Compound	Symmetry	System	Method	Result
MgPdF6	R-3	Na on Mg's site	the study of a defect in DD-RSH-CAM (with r2SCAN's lattice and size correction)	defect acceptor ionization energy EA − EV from DD-RSH-CAM 2.46 eV; distance of the deepest charge transition level from the closer band edge, calculated with DD-RSH-CAM 2.46 eV
trigonal Ni15CuSi24	No. 156	-	DFT (r2SCAN)	D_calc 5.21 g/cm³; E_compound − E_competing phases 27 meV atom⁻¹; crystal binding energy relative to isolated atoms 5.00 eV per atom; electronic density of states at the Fermi level N(EF) 0.25 per eV per atom
Bi3AsS6	P21/m	-	r2SCAN+rVV10	D_calc 5.78 g/cm³; E_compound − E_competing phases 70 meV atom⁻¹; crystal binding energy relative to isolated atoms 3.21 eV per atom
spiroffite (Mn2Te3O8)	-	-	hybrid DFT (HSE06)	E_form -1.34 eV per atom
monoclinic Y2Fe17C2	No. 12	(010)-oriented surface, slab: large	learned potential, on a structure that it relaxed and DFT didn't	carbon adsorption energy predicted by a machine-learning interatomic potential on a structure optimised by the potential rather than by DFT 0.78 eV; oxygen adsorption energy predicted by a machine-learning interatomic potential on a structure optimised by the potential rather than by DFT -2.63 eV; MLIP-predicted adsorption energy difference (C minus O) at the MLIP-optimized geometry without DFT reoptimization 3.41 eV
orthorhombic SrSc2O4	No. 63	-	DFT (r2SCAN)	E_form -3.63 eV per atom
rhombohedral TlLuS2	No. 166	-	DFT (r2SCAN)	r2SCAN high-frequency relative permittivity 6.72
HfPd2	I4/mmm	neutral Pd vacancy	r2SCAN with the RPA's correction	V_Pd formation energy (RPA-corrected) 2.28 eV
orthorhombic Ca3GaAs3	No. 62	C atom occupying an As lattice site (C_{As})	r2SCAN+rVV10, against HSE06's band edges	depth of the deepest C level 0.14 eV; EA − EV for C 0.14 eV
monoclinic Mg2Ti7O15	No. 11	-	DFT (r2SCAN)	E_form -3.27 eV per atom
monoclinic ZrV2Se4	No. 8	-	DFT (r2SCAN)	D_calc 5.71 g/cm³; E_compound − E_competing phases -1 meV atom⁻¹; crystal binding energy relative to isolated atoms 4.87 eV per atom
orthorhombic Al4AsP3	No. 38	-	r2SCAN+rVV10	atomic volume 21.0 Å³ per atom